{"compound": "monoclinic ordered InP0.5As0.5", "space_group": "Pm", "method": "GFN1-xTB (tight binding)", "energy per atom referenced to the Pm-ordered phase with 44% unlike pairs [meV/atom]": -5.684}